Computed values

hexagonal Cl6Eu2Sn (P-62m)
functional: r²SCAN+rVV10
bulk modulus: 48 GPa
shear modulus: 19 GPa
Young's modulus: 50 GPa

Cs2KLuF6 (Fm-3m)
functional: DFT-r2SCAN
bulk modulus: 35 GPa
shear modulus: 18 GPa
Young's modulus: 46 GPa

tetragonal CuGaS4Zn2 (I-42m)
functional: DFT-r2SCAN
bulk modulus: 82 GPa
shear modulus: 37 GPa
Young's modulus: 97 GPa

rhombohedral BZr2 (R-3m)
functional: DFT-r2SCAN
bulk modulus: 125 GPa
shear modulus: 65 GPa
Young's modulus: 166 GPa

monoclinic CsSb2Zn (P21/c)
functional: DFT-r2SCAN
bulk modulus: 14 GPa
shear modulus: 7 GPa
Young's modulus: 18 GPa

tetragonal Ni4PbSc2Sn (P4/mmm)
functional: DFT-r2SCAN
bulk modulus: 133 GPa
shear modulus: 51 GPa
Young's modulus: 137 GPa

orthorhombic Cs2P2Pt (Cmcm)
functional: DFT-r2SCAN
bulk modulus: 21 GPa
shear modulus: 10 GPa
Young's modulus: 25 GPa

tetragonal BF4K (I-42m)
functional: r²SCAN+rVV10
bulk modulus: 23 GPa
shear modulus: 6 GPa
Young's modulus: 17 GPa

rhombohedral F6HfZn (R-3)
functional: DFT-r2SCAN
bulk modulus: 14 GPa
shear modulus: 24 GPa
Young's modulus: 45 GPa

monoclinic Li2O11Si5 (C2)
functional: r²SCAN+rVV10
bulk modulus: 46 GPa
shear modulus: 40 GPa
Young's modulus: 93 GPa

orthorhombic PVZr (Pnma)
functional: DFT-r2SCAN
bulk modulus: 186 GPa
shear modulus: 115 GPa
Young's modulus: 286 GPa

cubic AlOSc3 (Pm-3m)
functional: r²SCAN+rVV10
bulk modulus: 112 GPa
shear modulus: 72 GPa
Young's modulus: 178 GPa